Simulation summary

Mn2SSe (P-6m2), at 5 GPa by DFT-r2SCAN => magnetic moment 0.00 μ_B/atom